Simulation summary

Calculations on PdPtTe2 [Pmmm] with LDA (remark: doubtful: it includes the strain energy of another functional's geometry) yield a ΔH_f of -0.09 eV per atom. With AM05, we obtain for Ba3Cd2Sb4 [#12] a ΔH_f of -0.83 eV per atom. Calculations on BaRuAs [#129] with PBEsol yield a ΔH_f of -0.68 eV per atom. Calculations on HfPtPd2 [#139] with SOGGA yield a ΔH_f of -0.90 eV per atom. With PET-MAD-S 1.6 (machine-learned potential), we obtain for PtAu3Al8 [Pm-3m] a ΔH_f of -0.60 eV per atom. With LDA, we obtain for Rb2ZnBr4 [#139] a ΔH_f of -1.61 eV per atom. Calculations on Ta6CN5 [#162] with vdW-DF-cx (remark: doubtful: it includes the strain energy of another functional's geometry) yield a ΔH_f of -1.37 eV per atom. With SG4, we obtain for Ga4N2PAs [#121] a ΔH_f of -0.15 eV per atom. Calculations on FeCu4S4 [I-42m] with PBEsol yield a ΔH_f of -0.31 eV per atom. Calculations on LuAlSi [#109] with r2SCAN yield a ΔH_f of -0.54 eV per atom. With HSE06, we obtain for Pt4ZnGa3Ge4 [P-43m] a ΔH_f of -0.54 eV per atom. With LAK, we obtain for BiAlO3 [#38] (remark: doubtful: it includes the strain energy of another functional's geometry) a ΔH_f of -2.27 eV per atom.